Computed values

r²SCAN+rVV10+SOC gives ordered Ba0.5Sr0.5Ge2As2 (space group No. 10) a volume of 24 Å³/atom.
GGA-PBEsol predicts that Al2RhPt (space group No. 225) has a lowest optical phonon at the zone centre (negative if imaginary) of 126.0 cm⁻¹.
MACE-MPA-0 (machine-learned potential) predicts that Re4TiSc (space group No. 216) has a formation energy of -0.2 eV/atom.
r²SCAN gives PtPd3S4 (space group No. 69) a shear modulus (Hill average) of 24.62 GPa, a Young's modulus (Hill average) of 69.07 GPa, a highest zone-centre vibration of the computed cell of 429.6 cm⁻¹, an energy of mixing from PtS and PdS in the P42/mmc structure of -1.176 meV/atom, a Poisson's ratio (Hill average) of 0.403 and a longitudinal speed of sound in a polycrystal of 4.614 km/s.